Formula; Space group; Case; Method; Near-Fermi-level density of states (DOS, window half-width ≈ 0.2 eV) [states/eV per atom]
ordered SnSSe0.5Te0.5; #156; under uniaxial strain of +1% in the [1-100] direction; r2SCAN+rVV10; 0.181